DFT results

When a top Sn atom (originally bonded to 5 O and 1 F) carrying 4 OCH3 (the surface has 4 F fewer) on fluorinated rutile SnO2(110), with 9.3 F per nm² (1.29 nm² cell) is calculated with r2SCAN+rVV10 (remark: a state may be metastable; sensitive to the slab's thickness), the atoms-in-molecules (AIM) Bader charge of Sn is 2.48 e, the total Bader charge on the ligands is -2.35 e, the displacement of the Sn atom toward the vacuum is 1.62 Å, the d_min(Sn–surface) is 2.06 Å and the remaining surface coordination of the Sn atom, ligands excluded is 2. When Sn_{Sb} in Al2SbAs (space group P-4m2) (ordered alloy) is calculated with r2SCAN+rVV10 (remark: this charge state isn't settled), the Q_Bader(Sn), q = +1 is -1.32 e.